Compound  Symmetry  Theory  Resistivity ρ at 300 K [μΩ cm]
ZrIn6  Fm-3m  DFT-r2SCAN  37.7